Computed values

formula	symmetry	case	theory	energy of substitution [eV]
Cu4Si4Yb3	#12	As_Si defect (6-fold site), 1 out of 12	MACE-MPA-0 (machine-learned potential)	-0.79